First-principles data

With r2SCAN+rVV10, we obtain for rhombohedral NaAg<sub>2</sub>InCl<sub>6</sub> (sodium silver indium chloride) [R3, no. 146] an electron effective mass m<sub>n</sub>* (density of states) of 0.42 m_e, an effective density of states in the conduction band at 300 K of 6.7e+18 cm⁻³, an energy of the next conduction band above the lowest one of 1.76 eV, a valence-band hole effective mass of 4.2 m_e, a DOS effective mass m*<sub>DOS</sub> (holes) of 8.8 m_e and an effective valence band density of states (300 K) of 6.5e+20 cm⁻³. Calculations on Y2AcIn3Te6 [C2/m] with r2SCAN+rVV10 yield a n(Y 4d) per atom summed over filled states of 1.8, a n(In 5s) per atom summed over filled states of 1.9, an occupied In 5s band centre relative to the VBM of -4.15 eV, a n(In 5p) per atom summed over filled states of 1.1, a n(Ac 6d) per atom summed over filled states of 1.9 and a n(Ac 5f) per atom summed over filled states of 0.4. Calculations on Pd6InAs [P4/mmm] with r2SCAN yield a g(E<sub>F</sub>) of 0.29 per eV per atom. With r2SCAN, we obtain for tetragonal CrMn<sub>6</sub>SnN<sub>2</sub> (chromium manganese tin nitride) [P4/mmm, no. 123] a N(E<sub>F</sub>) including spin-orbit coupling of 0.44 per eV per atom. With r2SCAN, we obtain for YRhIn4 [Cmcm] a N_4d(E<sub>F</sub>) of Y in states/(eV·Y atom) of 0.49, a N_4d(E<sub>F</sub>) of Rh in states/(eV·Rh atom) of 0.39, a N_5s(E<sub>F</sub>) of In in states/(eV·In atom) of 0.047 and a N_5p(E<sub>F</sub>) of In in states/(eV·In atom) of 0.23. Calculations on hexagonal RaH<sub>2</sub> (radium hydride) [P6<sub>3</sub>/mmc, no. 194] with HSE06 yield a calculated minimum vertical gap between the valence and conduction bands of 3.89 eV, a calculated energy gap including spin-orbit interaction of 2.79 eV and a calculated lowest direct energy gap with spin–orbit effects of 3.59 eV. With r2SCAN+rVV10, we obtain for the 119Sn nuclear gamma resonance (NGR) spectrum of hexagonal Ba<sub>3</sub>SnN (barium tin nitride) [P6<sub>3</sub>/mmc, no. 194] an isomer shift (IS) at the Sn site relative to CaSnO<sub>3</sub> or SnO<sub>2</sub> of 2.06 mm/s, a quadrupole splitting (QS) at the Sn site of -0.34 mm/s, a main component V<sub>zz</sub> of the EFG tensor at Sn of 4.11 ×10²¹ V/m² and an asymmetry parameter η of the Sn EFG tensor of 0.00. Calculations on hexagonal Co-Ga compound Co<sub>2</sub>Ga<sub>5</sub> [P6<sub>3</sub>/mmc, no. 194] with r2SCAN yield a wavelength of the dip in reflectivity of 470 nm and a reflectance R(λ<sub>dip</sub>) of 45 %. With r2SCAN, we obtain for Y3Zn2In4 [C2/m] a real part of the dielectric function at 633 nm of 4.1 and an imaginary part of the dielectric function at 633 nm of 18. Calculations on BaBiO(BO3) [C2/m] with r2SCAN yield a G of 26.3 GPa, an E of 67.6 GPa, a Poisson's ratio of 0.29, a density of 6.38 g/cc, a bulk modulus −V(∂P/∂V) of 48.4 GPa and an elastic anisotropy index Aᵁ of 1.6. With r2SCAN, we obtain for tetragonal Cu<sub>2</sub>Ni<sub>5</sub>SiB<sub>2</sub> [P4/mbm, no. 127] a main component V<sub>zz</sub> of the EFG tensor at B of -0.48 ×10²¹ V/m², an asymmetry parameter η of the B EFG tensor of 0.38, a modulus of the boron nuclear quadrupole coupling e²Qq/h of 0.475 MHz and a highest NQR transition frequency for B of 0.243 MHz. Calculations on monoclinic Cr<sub>3</sub>NiP<sub>4</sub> (chromium nickel phosphide) [Pm, no. 6] with r2SCAN yield a formation enthalpy of -0.50 eV atom⁻¹. With r2SCAN, we obtain for monoclinic Sr<sub>2</sub>Al<sub>2</sub>Ge<sub>3</sub> (strontium aluminum germanide) [C2/m, no. 12] a C<sub>44</sub> of 37.7 GPa, a C<sub>55</sub> of 37.4 GPa, a C<sub>66</sub> of 25.7 GPa, a C<sub>15</sub> of -9.3 GPa, a C<sub>25</sub> of 6.9 GPa and a C<sub>35</sub> of -6.5 GPa. Calculations on monoclinic AgScS<sub>2</sub>O<sub>8</sub> [C2/m, no. 12] with r2SCAN shifted to the HSE06 gap yield a n<sub>b</sub>(589 nm) of 1.67, a RI at 589 nm (vibration direction 35° from a) of 1.68 and a principal index of refraction at λ = 589 nm with vibration direction 32° from c of 1.69. Calculations on orthorhombic CaSF [Cmce, no. 64] with r2SCAN yield a G of 36.5 GPa, an E of 93.4 GPa, a Poisson's ratio of 0.28, a density of 2.93 g/cc, a bulk modulus −V(∂P/∂V) of 70.2 GPa and an elastic anisotropy index Aᵁ of 0.54. Calculations on Ta3NbGa2B2 [P3m1] with r2SCAN yield a volume per atom of 14.9 Å3/atom. Calculations on monoclinic Sr<sub>6</sub>Y<sub>2</sub>Ga<sub>4</sub>O<sub>15</sub> (strontium yttrium gallium oxide) [C2, no. 5] with r2SCAN+SOC yield a r2SCAN band gap with spin-orbit coupling of 4.24 eV. With r2SCAN, we obtain for tetragonal Sr-Mg-Sn compound SrMgSn [P4/nmm, no. 129] a small-sphere absorption in water over the 400–700 nm range of 10 μm²/μm³ and a small-sphere absorption in water over the 700–1350 nm range of 1.1 μm²/μm³. Calculations on tetragonal Nb-Pd compound Nb<sub>2</sub>Pd [P4/nmm, no. 129] with r2SCAN yield a formation enthalpy of -0.23 eV atom⁻¹. Calculations on hexagonal zinc(II) sulfide [P6<sub>3</sub>mc, no. 186] with r2SCAN shifted to the HSE06 gap yield a photon energy hν at the 1 per micron onset of direct absorption of 3.41 eV, a calculated blueshift of the absorption onset from the bandgap of 0.02 eV, a photon energy hν at the 10 per micron onset of direct absorption of 4.58 eV, a direct-transition absorption coefficient α(589 nm) of 0.00 per μm and an ideal solar cell efficiency for a 0.5 μm thick absorber with direct absorption only of 1.6 %. Calculations on La2HfO5 [C2/c] with r2SCAN yield a modulus of the hafnium nuclear quadrupole coupling e²Qq/h of 2239 MHz and a highest NQR transition frequency for Hf of 465 MHz. Calculations on monoclinic LiPaI<sub>4</sub> (lithium protactinium iodide) [C2/m, no. 12] with r2SCAN+rVV10 yield an in-plane hole effective mass of 2.9 m_e, a DOS effective mass m*<sub>DOS</sub> (holes) of 6.7 m_e, an effective valence band density of states (300 K) of 4.3e+20 cm⁻³, a separation of the two highest valence bands in the VBM spin channel of 0.02 eV and a depth of the opposite-spin valence-band top below the VBM of 2.28 eV. With r2SCAN+rVV10, we obtain for orthorhombic La<sub>4</sub>SbNSe<sub>2</sub> [Cmcm, no. 63] an avg. Bader charge (La) of 1.61 e, an avg. Bader charge (Sb) of -1.78 e, an avg. Bader charge (N) of -1.69 e and an avg. Bader charge (Se) of -1.49 e. With r2SCAN+rVV10, we obtain for PtBi2Se [R-3m] an imaginary part of the interband dielectric function at 0.5 eV of 114, an imaginary part of the interband dielectric function at 0.75 eV of 52, an imaginary part of the interband dielectric function at 1 eV of 23, an imaginary part of the interband dielectric function at 1.25 eV of 17, an imaginary part of the interband dielectric function at 1.5 eV of 21 and an imaginary part of the interband dielectric function at 2 eV of 33.